Calculated properties

Q: What does PBEsol give for Ba3Sc2O6 [No. 139] (element: O) (remark: with PBEsol standing in)?
A: The maximum span of the ¹⁷O chemical shielding tensor is 412 ppm.